DFT results

Formula & Space group & System & Method & Remark & Result \\
\hline
Ba2ZrS2Te2 & I4/mmm & neutral He interstitial, 35-atom cell & HSE & - & maximum change in position of a host atom 0.104 angstrom \\
orthorhombic Mn5B2Ge & No. 69 & - & vdW-DF-cx & - & N(E) within ~0.4 eV of E_F 0.884 states/eV per atom; spin polarisation near the Fermi level 17.44 %; largest single-site spin moment (m_max) 1.532 μ_B \\
Ru3GeSi2 & P4/mmm & (110) surface, 6.2 Å film & HSE & doubtful & WF 4.85 eV \\
C49 TiSi2 & Cmcm & (110) surface, 13.6 Å film & HSE & doubtful: it includes the strain energy of another functional's geometry & surface energy per unit area 2.04 J/m² \\
tetragonal Zr2O & No. 136 & - & GGA-PBEsol & - & V/N 15.6 Å^3/atom \\
monoclinic PtSiS3 & No. 12 & - & rev-vdW-DF2 & - & ΔH_f -0.61 eV per atom \\
orthorhombic SrYAgSe3 & No. 63 & point defect S_Se (5-fold site), 1 of 18 replaced & HSE & - & substitution energy -0.11 eV \\
trigonal WHfTiS6 & No. 149 & - & PET-OMat-S (machine-learned potential) & - & v_t (polycrystal) 3.115 km/s; Debye temperature derived from elastic moduli 383.2 K \\
MgZn3Sn2O8 & C2/m & F substituting for O (next to 1 Mg, 2 Sn and 1 Zn), 1 in 16 & HSE & doubtful: it includes the strain energy of another functional's geometry & substitution energy 1.00 eV \\
InAlO3 & Pnma & - & HISS+SOC & - & computed band gap 5.25 eV \\
orthorhombic Y6Rh5Ga & No. 71 & (0 0 1) face, t_film = 7.2 Å & HISS & doubtful: it includes the strain energy of another functional's geometry & surface energy per unit area 1.34 J/m² \\
tetragonal Mg2Y3In & No. 123 & (1 1 0) face, t_film = 5.3 Å & GGA-PBEsol & - & surface energy per unit area 1.08 J/m² \\
rhombohedral Ti2Se3 & No. 167 & (10-11) face, t_film = 5.2 Å & optPBE-vdW & doubtful: it includes the strain energy of another functional's geometry & surface energy per unit area 0.53 J/m² \\
trigonal LaAgCdP2 & No. 156 & point defect Cd_La[0], 45-atom supercell, elemental reference states & r2SCAN+D3(BJ)-ATM & - & defect formation energy 4.91 eV \\
monoclinic Co4Ni4Cu5Ru & No. 6 & - & GGA-PBEsol & - & magnetic moment per atom 0.59 μB per atom \\
MnAuAg & I4mm & (110) surface, 7.1 Å film & LDA & - & N(E) within ~0.2 eV of E_F 0.574 states/eV per atom; spin polarisation near the Fermi level -30.29 %; largest single-site spin moment (m_max) 4.128 μ_B \\
monoclinic MgHf2S4 & No. 12 & (0 0 1) face, t_film = 5.5 Å & WC & - & N(E) within ~0.2 eV of E_F 0.662 states/eV per atom \\
hexagonal Sr2H3NO6 & No. 189 & point defect Si_N, Si doping level: 16.7% & r2SCAN+D3(BJ) & - & computed max. energy gap near E_F 3.400 eV; computed E_LUMO − E_HOMO 0.000 eV \\
Cs2Cd2AsBi & P4mm & Al substituting for Cd, 1 in 8 & r2SCAN+rVV10+SOC & - & N(E) within ~0.4 eV of E_F 0.119 states/eV per atom \\
monoclinic NbMo3S2Se6 & No. 8 & point defect Se_Mo[0] (site 1 of 3), 24-atom supercell, elemental reference states & PET-OMat-S (machine-learned potential) & doubtful: it includes the strain energy of another functional's geometry & defect formation energy 4.93 eV \\
EuNiGe3 & I4mm & (100) surface, 6.4 Å film & GGA-PBEsol & - & magnetic moment per atom 1.37 μB per atom \\
SnPtTe2S2 & P-1 & - & r2SCAN+rVV10 & - & ΔH_f -0.39 eV per atom \\
TeO3 & R-3c & V substituting for Te, 1 in 8 & r2SCAN+D3(BJ) & - & net spin magnetisation per cell 1 μ_B; largest single-site spin moment (m_max) 0.122 μ_B \\
cubic Fr2KAlCl6 & No. 225 & (1 1 0) face, t_film = 7.5 Å & r²SCAN & - & surface energy per unit area 0.23 J/m² \\